Computed values

reaction H2* + I* → HI* + H* on Al/Cu-terminated θ-CuAl2(101)
functional: r2SCAN+rVV10//rev-vdW-DF2
remark: not checked against measurements
reaction energy relative to isolated adsorbed species, without coadsorbate interactions: 1.26 eV

loss of one O atom from adsorbed OOH to the Pt(111) surface, leaving OH* and O*
functional: RPBE//rev-vdW-DF2
remark: not checked against measurements
reaction energy relative to isolated adsorbed species, without coadsorbate interactions: -1.57 eV

elementary step CNH* → NH* + C* on NiAl(100) with Al termination
functional: RPBE//rev-vdW-DF2
remark: not checked against measurements
reaction energy relative to isolated adsorbed species, without coadsorbate interactions: -0.81 eV

reaction of adsorbed Ir(acac)3 with adsorbed H to Ir(acac)2* + Hacac* on Ir(100), Hacac: acetylacetone (enol), acac: acetylacetonate
functional: optB88-vdW//rev-vdW-DF2
remark: this method puts whole depositions too far uphill
reaction energy relative to isolated adsorbed species, without coadsorbate interactions: -1.93 eV

the reaction CH3CH2I* → CH3CHI* + H* on Rh(111) precovered with 2.5 Me-amd per nm², 1.57 nm² cell, Me-amd: N,N'-dimethylacetamidinate
functional: rev-vdW-DF2
remark: not checked against measurements
reaction energy relative to isolated adsorbed species, without coadsorbate interactions: 0.56 eV

CH3CH2I* → CH3CHI* + H* on ethylbenzene-precovered Ru(0001) (1.3 molecules/nm²), 1.59 nm² cell, PhEt: ethylbenzene
functional: optB88-vdW//rev-vdW-DF2
remark: not checked against measurements; an adsorbed state may be short-lived
reaction energy relative to isolated adsorbed species, without coadsorbate interactions: 1.43 eV

reaction Al(N(CH3)2)2Cl* → Al(N(CH3)2)Cl* + N(CH3)2* on Al/Cu-terminated η2-CuAl(001) (axes b < c < a)
functional: optB88-vdW//rev-vdW-DF2
remark: this method puts whole depositions too far uphill
reaction energy relative to isolated adsorbed species, without coadsorbate interactions: 0.43 eV

hydroxylated monoclinic HfO2(-111) surface bearing 2.3 terminal OH and 2.3 bridging OH per nm², reaction O-H* + NbF5 → O-NbF4* + HF (first ligand exchange), slab area 1.31 nm² per cell
functional: r2SCAN+rVV10
remark: not checked against measurements
E_rxn (non-interacting reactants to non-interacting products): -2.28 eV
energy change on going from infinitely separated reactants to surface-bound products, before any desorb: -2.58 eV
gaseous product desorption energy: 0.30 eV

H-Si(110) surface with each top Si atom singly terminated, etch step (*Si)(*SiH)2SiF + F(g) → (*SiH)2SiF2 + *Si• (F• breaking the Si-Si back bond), supercell cross-section 1.25 nm²
functional: r2SCAN+rVV10
remark: not checked against measurements
ΔE_rxn from isolated reactants to product: -3.67 eV

surface reaction SiH4_ads + Br_ads → SiH3_ads + HBr_ads on Si-terminated Mo5Si3(110)
functional: rev-vdW-DF2
remark: not checked against measurements
reaction energy relative to isolated adsorbed species, without coadsorbate interactions: 1.30 eV

dissociation of adsorbed HCOOH to adsorbed CHOH and O on Mo(110) with 2.3 preadsorbed acetylacetonate ligands per nm², 1.75 nm² cell, acac: acetylacetonate
functional: RPBE//rev-vdW-DF2
remark: not checked against measurements; the layer has a lower arrangement that the search missed
reaction energy relative to isolated adsorbed species, without coadsorbate interactions: -1.49 eV

α-cristobalite SiO2(101) with 4.9 single silanols per nm², etch step (*O)SiCl3 + HCl(g) + H2O(g) → *OH + H2O(g) + SiCl4(g) (HCl breaking the last Si-O back bond, with H2O as the proton's relay; once the site has reacted with 2 HCl), 1.63 nm² cell
functional: HSE06-D3(BJ)//r2SCAN+rVV10
remark: not checked against measurements
E_rxn (non-interacting products minus non-interacting reactants): 0.61 eV
energy of reaction for the most favourable site examined, with reactants and products at infinite separation: 0.52 eV
final-state energy relative to the separated reactants (products still adsorbed): -0.53 eV
total desorption energy of the two gaseous products: 1.14 eV